Simulation summary

Formula & Symmetry & Case & Functional & Result \\
\hline
trigonal GaBAs$_2$ & P3m1, No. 156 & - & HSE06 & computed lowest direct bandgap 0.924 eV \\
monoclinic Ca$_6$S$_5$Se & C2/m, No. 12 & under 4 GPa & HISS & computed band-gap energy 3.65 eV \\